Computed values

* HgZn2S3 (11-20) surface (R3m), 3.9 Å thin film: HSE06 electron affinity (EA) 3.37 eV
* alpha-LiNbWO6 (100) surface, 4.7 Å thin film: HSE06 electron affinity (EA) 3.74 eV
* CoPS (110) surface (Pmn2_1), 13.3 Å thin film: HSE06 electron affinity (EA) 4.67 eV
* MgInVCl6 (P312), (11-20) surface, 9.5 Å film: r²SCAN+rVV10 electron affinity (EA) 5.81 eV
* MgLa2HfO6 (11-20) surface (R-3), 8.6 Å thin film: HSE06 electron affinity (EA) 1.62 eV
* CsZnInCl6 (11-20) surface (P312), 9.7 Å thin film: PBEsol electron affinity (EA) 3.96 eV
* AgCuGeSe3 (Cc), (010) surface, 18.1 Å film: HSE06 electron affinity (EA) 4.71 eV
* BaTiSe3 (11-20) surface (P3m1), 9.0 Å thin film: HSE06 electron affinity (EA) 2.86 eV
* Pb3Sn2Se2Te3 (11-20) surface (R3m), 6.6 Å thin film: HSE06 electron affinity (EA) 3.84 eV
* TlNiGaF6 (11-20) surface (P312), 7.8 Å thin film: r2SCAN electron affinity (EA) 4.21 eV
* inverse trirutile Cr2WO6 (100) surface (P4_2/mnm), 9.1 Å thin film: AM05 (remark: not the ground state) electron affinity (EA) 5.23 eV
* Mn2GeI6, sheet: r2SCAN electron affinity (EA) 3.47 eV
* Sn2NiF6, freestanding sheet: PBEsol electron affinity (EA) 4.84 eV
* NiTaO4 (110) surface (I4_1md), 11.6 Å thin film: HSE06 electron affinity (EA) 6.78 eV
* anti-PbCl2-type Rb2Te (010) surface, 11.0 Å thin film: HISS electron affinity (EA) 1.37 eV; vs experiment: Rb2Te (phase not stated): electron affinity = 0.5 eV
* MgZn2Te3 (100) surface (I-4m2), 6.5 Å thin film: r2SCAN electron affinity (EA) 3.48 eV
* RbGaPH (11-20) surface (P3m1), 3.9 Å thin film: PBEsol electron affinity (EA) 1.53 eV
* hexagonal La2O3 (10-11) surface (P-3m1), 8.9 Å thin film: r²SCAN+D3(BJ)-ATM+SOC electron affinity (EA) 0.71 eV; vs experiment: La2O3 (P-3m1): electron affinity = 1.9 eV
* NaCd2InS4 (100) surface (I-42m), 6.0 Å thin film: HISS electron affinity (EA) 3.75 eV
* Ba2RuO2Se2 (010) surface (C2/m), 10.0 Å thin film: HSE06 electron affinity (EA) 2.55 eV
* Al2BP2As (P3m1), (11-20) surface, 7.4 Å film: LDA electron affinity (EA) 4.65 eV
* ordered Mg0.25Zn0.75Te (11-20) surface (P3m1), 6.5 Å thin film: LDA electron affinity (EA) 3.37 eV
* Li2PtBr6 (P-31m), freestanding sheet, number of layers: 1: LDA electron affinity (EA) 5.26 eV
* Cu2HgIn2S5 (010) surface (Cm), 5.9 Å thin film: HISS electron affinity (EA) 4.70 eV
* ordered AlP0.5As0.5 (11-20) surface (R-3m), 3.6 Å thin film: HSE06 electron affinity (EA) 4.20 eV
* ordered ZnSe0.5Te0.5 (110) surface (I-42d), 18.6 Å thin film: PBEsol electron affinity (EA) 3.86 eV
* GeSi2 (110) surface (I4_1/amd), film thickness: 5.5 Å, termination: H: HISS (remark: doubtful: the cells may differ in a second way, such as a distortion that only some of them made, so their differences needn't come from the stated change) electron affinity (EA) 3.02 eV
* MgSbSe2I (100) surface (C2/m), 13.2 Å thin film: LDA electron affinity (EA) 4.75 eV
* ZnBi2F12 (P-1), sheet, 2 layers: r²SCAN+D3(BJ)+SOC electron affinity (EA) 7.94 eV
* Cr2Ag2SbS6 (010) surface (C2/m), 10.7 Å thin film: HSE06 electron affinity (EA) 4.34 eV
* ordered GaTe0.25Se0.25S0.5 (Pm), freestanding sheet, 3L: HSE06+D3 (remark: doubtful) electron affinity (EA) 3.49 eV
* CeH2P2O6 (P-3m1), freestanding sheet, 3L: PBEsol electron affinity (EA) 5.02 eV